Simulation summary

Crystal & Symmetry & System & Theory & Remark & Fermi contact term for ⁶⁹Ga [MHz] & Axial hyperfine coupling constant b of ⁶⁹Ga (with A∥ = a + 2b) [MHz] \\
\hline
wurtzite gallium mononitride & #186 & defect pair of substitutional Fe on the Ga site and substitutional Ge on the Ga site, charge 0, spin 2, about C1 symmetry, nucleus: Ga with 4 N at 1.94 to 1.95 Å, 3.22 Å from the atom with the most spin & PBEsol on HSE06 geometries & the isotropic part lacks core polarization & 9.45 & 0.63 \\